First-principles data

Formula  Case  Theory  Remark  Zr 3d5/2 core ionization energy (relative to the vacuum level of the surface with no adsorbate, calibrated using one experimental peak) [eV]
hydroxylated ($\bar{1}$11) surface of monoclinic ZrO$_2$ with 4.5 bridging OH groups per nm²  surface Zr atom (bonded to 6 O, and to Cl of the adsorbate; 1.5 Å below the adsorbate-free surface's top heavy atom; one of 2 alike) beside intact adsorbed TiCl4, adsorbate coverage of 0.75 per nm²  r2SCAN ΔSCF on r2SCAN+rVV10 geometries  its lab check passed, but had no case like this; its calibration, in a metal, may not carry over; a bond of the surface opens; less sure for a transition metal in a compound  186.25
amorphous Ta$_2$O$_5$ surface with OH at an areal density of 4.7 nm⁻²  Zr atom (in C4H14N2OZr; bonded to O and 2 N, and to 3 O of the surface) of the adsorbed product of the step O-Zr(NMe2)3* + H2O → O-Zr(NMe2)2(OH)* + HNMe2 (earlier: Zr(NMe2)4 binds at O-H and loses NMe2 as HNMe2), adsorbate coverage of 0.79 per nm²  PBEsol ΔSCF on r2SCAN+rVV10 geometries  its lab check passed, but had no case like this; one small patch, and a learned potential made the glass; the surface is metastable, as it has a lower form; one NMe2 had taken a further hydrogen beforehand, which the equation doesn't show; its calibration, in a metal, may not carry over; the product may have lower forms; less sure for a transition metal in a compound  186.12
clean amorphous Al$_2$O$_3$ surface  Zr atom (in Cl3Zr; bonded to 3 Cl, and to 2 O of the surface) of reacted ZrCl4 (split into Cl3Zr (on Al and O) and Cl (on Al)), adsorbate coverage of 0.90 per nm²  r2SCAN ΔSCF on r2SCAN+rVV10 geometries  its lab check passed, but had no case like this; one small patch, and a learned potential made the glass; its calibration, in a metal, may not carry over; other products may be lower; less sure for a transition metal in a compound  188.69
pristine monoclinic HfO$_2$($\bar{1}$11)  Zr atom (in C9H17N2Zr; bonded to 2 N and 5 C, and to 2 O of the surface) of the adsorbed product of the step ZrCp(NMe2)3 → Zr(C5H5)(NMe2)2* + NMe2*, adsorbate coverage of 0.76 per nm²  PBEsol ΔSCF on r2SCAN+rVV10 geometries  its lab check passed, but had no case like this; its calibration, in a metal, may not carry over; the product may have lower forms; less sure for a transition metal in a compound  186.37